{"compound": "L10 PtMn", "system": "+1.5% biaxial strain in the (110) plane", "method": "TM", "net magnetic moment [μB/atom]": 0.00}
{"compound": "As1 Cu3 Fe3 Sb2", "space_group": "P-6, No. 174", "method": "HSE06", "remark": "not the ground state", "net magnetic moment [μB/atom]": 1.08}
{"compound": "nickel metasilicate", "space_group": "R-3, No. 148", "method": "PBEsol", "net magnetic moment [μB/atom]": 0.40}
{"compound": "Au4 Hf1 Mn1", "space_group": "P4/mmm, No. 123", "method": "r²SCAN+SOC", "net magnetic moment [μB/atom]": 0.70}
{"compound": "Mo2Co3Cu", "space_group": "R-3m", "method": "PBEsol", "net magnetic moment [μB/atom]": 0.33}
{"compound": "MoCo2", "space_group": "Fd-3m", "method": "LDA", "net magnetic moment [μB/atom]": 0.24}
{"compound": "Au2 Ti1", "space_group": "I4/mmm, No. 139", "system": "-2.4% biaxial strain in the (100) plane", "method": "PBEsol", "net magnetic moment [μB/atom]": 0.08}
{"compound": "Fe1 In1 Rh2", "space_group": "P4/mmm, No. 123", "system": "at 3 GPa", "method": "TASK", "net magnetic moment [μB/atom]": 1.17}
{"compound": "Cl4 Fr2 I2 Mn1", "space_group": "I4/mmm, No. 139", "method": "r²SCAN", "net magnetic moment [μB/atom]": 0.33}
{"compound": "Co6 Lu1 Mg1 Ti4", "space_group": "I4/mmm, No. 139", "method": "r²SCAN", "remark": "doubtful", "net magnetic moment [μB/atom]": 0.26}
{"compound": "Ga1 Mn1 Rh2", "space_group": "Fm-3m, No. 225", "system": "+1.5% uniaxial strain along [001]", "method": "HSEsol", "net magnetic moment [μB/atom]": 1.18}
{"compound": "Co2 Cu1 Ti3", "space_group": "P-3m1, No. 164", "method": "r²SCAN+rVV10", "net magnetic moment [μB/atom]": 0.15}
{"compound": "Pt2 S6 V1", "space_group": "C2/m, No. 12", "system": "on the lattice of SnPt2S6", "method": "rVV10", "net magnetic moment [μB/atom]": 0.12}
{"compound": "Al1 Fe3 Ga2 Ni3 Ta3", "space_group": "Imm2, No. 44", "method": "r²SCAN", "net magnetic moment [μB/atom]": 0.50}
{"compound": "Sc6Co3RuNi2", "space_group": "I4mm", "method": "r²SCAN", "net magnetic moment [μB/atom]": 0.10}
{"compound": "Ga1 Mn1 Pt1 Rh1", "space_group": "F-43m, No. 216", "method": "r²SCAN", "net magnetic moment [μB/atom]": 1.24}